Calculated properties

Ca2Ir2Ni [#71] by PET-OMat-S (machine-learned potential) => formation energy -0.34 eV atom⁻¹
SiSbSe3 [#148], nanosheet, 1L by r²SCAN+D3(BJ) => formation energy -0.31 eV atom⁻¹